First-principles data

When AlVO4 (space group P-1) (element: V) is calculated with r2SCAN+U, harmonic, the single-axis r.m.s. atomic displacement √⟨u²⟩ of V at T = 298 K (r2SCAN with Hubbard U) is 0.062 angstrom.
We ran r2SCAN+rVV10 on the (11-1) face of Cs3(P2O2F10)(PF6) (space group P-1) and found that its surface energy is 0.22 J/m^2.
We ran DFT (r2SCAN) on PtGe2 (space group Fm-3m) and found that its theoretical density is 10.37 g/cm³, its decomposition energy (negative if stable) is 66 meV atom⁻¹, its cohesive energy (E_coh) is 4.74 eV atom⁻¹ and its total DOS at the Fermi energy is 0.37 per eV per atom.
We ran r2SCAN, for the best-conducting or the mean polarisation on LuPtSn (space group F-43m) (remark: above a zero of ε1 at 1.60 eV that is too damped to count) and found that its energy of the first plasmon for the polarisation of highest conductivity or averaged over polarisations is 14.06 eV.
When the (01-12) face of Sr3Ca3Pb2O8 (space group R3m) is calculated with DFT (r2SCAN), the surface energy is 0.50 J/m^2.
We ran DFT (r2SCAN) on Ti2B2C (space group Cmcm) and found that its volume per atom is 8.8 Å³/atom.
We ran r2SCAN+DMFT at 600 K with no U on the anions and a fixed double counting on VWO4 (space group P-1) (double counting: fixed, bands: r2scan, kelvin: 600, wavelength: 633) (remark: as a metal, which may be false) and found that its band gap in the paramagnetic state (DMFT optics) is 0.0 eV, its DMFT-calculated linear absorption coefficient for 633 nm light is 23.6 per μm and its DMFT luminous transmittance of a 10 nm thick metallic film is 72 %.
When Sn2TeSe (space group P21/c) is calculated with r2SCAN+rVV10, the theoretical density is 6.20 g/cm³, the decomposition energy (negative if stable) is 15 meV atom⁻¹ and the cohesive energy (E_coh) is 3.40 eV atom⁻¹.
When Li2SiSb (space group P4/mmm) is calculated with DFT (r2SCAN), the theoretical density is 3.84 g/cm³, the decomposition energy (negative if stable) is 262 meV atom⁻¹, the cohesive energy (E_coh) is 2.83 eV atom⁻¹ and the total DOS at the Fermi energy is 0.28 per eV per atom.
When La2Sb2O7 (space group Fd-3m) is calculated with r2SCAN, for the best-conducting or the mean polarisation, the energy of the first plasmon for the polarisation of highest conductivity or averaged over polarisations is 1.12 eV.
When tetragonal Sr2FeMoO6 (space group I4/m) is calculated with DFT (r2SCAN), the largest atomic magnetic moment is 3.73 μ_B, the μ_0M_s is 0.38 T, the absolute DOS spin polarization at E_F is 100 % and the energy of the lowest non-ferromagnetic order relative to the ferromagnetic state is 122 meV per magnetic atom. In the lab, it shows a saturation magnetisation of 0.251 T (tetragonal double perovskite, room-temperature value implied).
When ZnGaAsS (space group Pmm2) is calculated with r2SCAN+rVV10, the modulus of rigidity (G) is 41 GPa and the Young's modulus of elasticity is 104 GPa.
When BaC2O5 (space group Pc) (gap: HSE06, wavelength: 266, thickness: 500) is calculated with r2SCAN with independent particles and HSE06's gap, the spread in the absorption edge across light polarizations is 0.26 eV, the optical absorption coefficient α at 266 nm is 0.00 per μm, the maximum theoretical power conversion efficiency (PCE) of a solar absorber layer 500 nm thick is 0.0 %, the high-frequency dielectric constant ε_∞ in the independent-particle approximation is 2.54 and the Abbe value is 64.7.
When YMg2Zr5CN7 (space group I4mm) is calculated with DFT (r2SCAN), the transparency bandwidth above the lowest plasmon energy is 0.00 eV, the spectral width of the hyperbolic region is 0.00 eV, the C* is 20, the perceptual lightness L* is 43, the a* is -5 and the yellowness (b*) is -19.
We ran DFT (r2SCAN) on ZnIn6SbO12 (space group R-3) and found that its calculated E_gap is 0.00 eV.
We ran Boltzmann equation in the hybrid HSE06 on BaCu2O4 (space group C2/m) (temperature: 300) and found that its average κ_L at 300 K (HSE06, BTE) is 9.35 W/m·K, its lattice contribution to the thermal conductivity at 300 K, minimized over direction (Boltzmann equation, HSE06 hybrid functional) is 1.50 W/m·K, its κ_L,max/κ_L,min at 300 K (HSE06, BTE) is 16.34, its average phonon broadening relative to mode frequency at 300 K from the BTE with the HSE06 hybrid functional is 2.45 % and its κ_C/(κ_P + κ_C) at 300 K (phonon BTE, HSE06) is 5.47 %.